DFT results

Pb$_3$SnS$_4$ (lead tin sulfide) (#38) was studied in r2SCAN0+SOC, where its calculated E$_g$ equals 1.88 eV. intermetallic Cd$_5$Al$_3$ (#123) (on the lattice of Ag5Al3) was studied in MS-B86bl, where its calculated E$_g$ equals 0.00 eV. YLu$_3$O$_8$ (yttrium lutetium oxide) (#8) was studied in SOGGA11-X, where its calculated E$_g$ equals 8.07 eV. Sr$_2$CaPt$_3$Si$_6$ (strontium calcium platinum silicide) (#12) was studied in GGA-PBEsol, where its calculated E$_g$ equals 0.00 eV. La$_2$AsS (#123) was studied in HISS, where its calculated E$_g$ equals 0.00 eV. Within GAM, intermetallic AgCuAl$_2$ (#47) is found to have a calculated E$_g$ of 0.00 eV. Measurements on unstrained AlAs (F-43m) find a band gap of 2.16 eV (approximate). Within LDA, zincblende AlAs (+1.5% biaxial strain in the (110) plane, other dimensions held) is found to have a calculated E$_g$ of 1.28 eV. NaRhS$_2$ (sodium rhodium sulfide) (#164) was studied in HSE06, where its calculated E$_g$ equals 2.14 eV.